Formula	Symmetry	System	Functional	Remark	Magnetization M [μ_B/atom]	lab value
FePtPd2Ni2	C2, #5	-	DFT-r2SCAN	-	0.96	-
manganese phosphide	-	film, in (100) orientation,, roughly 10 angstroms thick	DFT-PBEsol	-	0.75	-
HfTi2VO8	P2	-	DFT-r2SCAN	-	0.08	-
YCu	-	film, in (110) orientation,, roughly 7 Å in thickness, outermost Y sites occupied by Gd	DFT-PBE	-	2.44	-
TiVO4	Pmn21, #31	-	AM05	-	0.17	-
Pd2Au3	-	(100) film, about 8 Å thick ({211} on the underlying cubic axes), with Co for the outermost Pd	DFT-PBE	-	0.39	-
Fe2PtNi	Pmmm, #47	-	DFT-PBEsol	-	1.58	-
PtNi2	I4/mmm, #139	(100) slab, 4.0 Å slab	DFT (LDA)	doubtful: the cell's symmetry or starting geometry may have kept it from a lower structure	0.62	-
Hf2CoNi2PtSi4	Cm, #8	-	DFT-PBE	-	0.07	-
iron monoaluminide	-	film, in (110) orientation,, roughly 8 angstroms thick	DFT-PBEsol	-	0.73	-
FeCoB	Ima2, #46	(010) slab, 10.0 Å slab	DFT-PBE	-	1.08	-
CoPd	R-3m, #166	-	DFT-PBE	-	1.09	CoPd (phase not stated): saturation moment per atom = 1.16 μB
MnNiCl2Br2	C2/m, #12	-	rVV10	-	1.17	-
Fe4Ni	I4/m, #87	(110) slab, 13.3 Å slab	DFT-PBEsol	-	2.25	-
InCr3O4Cl4	Pmm2, #25	2D sheet, layer number N = 1	r2SCANh	-	0.75	-
IrCo3Ru2	P-3m1, #164	(10-10) slab, 6.8 Å slab	DFT-PBEsol	-	0.83	-
CoFe	Cmme, #67	-	DFT (LDA)	-	2.05	CoFe (phase not stated): saturation moment per atom = 2.4 μB (293 K)
manganese(II) selenide	-	film, in (001) orientation,, roughly 8 angstroms thick	DFT-PBE	not the ground state	2.35	-
chromium monosilicide	P213, #198	(001) slab, 9.2 Å slab	DFT-PBE	doubtful	0.31	-
B27 iron monoboride	-	(001) slab, 8.0 Å slab	PW91	-	0.84	-
FeCu	P4/mmm, #123	(110) slab, 7.0 Å slab	DFT-PBEsol	-	1.36	-
HfVSe4	C2/m, #12	-	rSCAN	-	0.19	-
Heusler FeCo2In	-	(110) slab, 8.3 Å slab	DFT-PBEsol	-	1.28	-
chromium silicon telluride	R-3, #148	2D sheet, layer number N = 1	DFT-r2SCAN	-	0.60	-